DFT results

r²SCAN gives a Zn atom (neighbours O at 1.98, 2.02, 2.04, 2.06 and 2.25 Å; nearest metal Ga at 2.95 Å) in amorphous InGaZnO4 quenched at 3 K/ps (defect-free, quenched sample 7) (remark: not checked against measurements; a learned potential made the glass) an initial-state Zn 1s core-level shift (CLS) from the mean Zn binding energy in the defect-free film of -0.10 eV.